Computed values

hydroxylated (101) face of α-cristobalite SiO₂ with 4.9 OH nm⁻² present as single silanols, band of the rock of CH2 bonded to C and N (mixed with the rock of CH3 bonded to C; 2 modes per cell) at the reacting site after the step O-H* + SiMe3(NEt2) → O-SiMe2(NEt2)* + CH4, 1.6 nm² cell / r2SCAN+rVV10 (remark: such values missed their lab check in r2SCAN+rVV10; the product may have lower forms) / lower end of the band's harmonic frequency range: 783 cm⁻¹ / harmonic wavenumber of the highest mode in the band: 809 cm⁻¹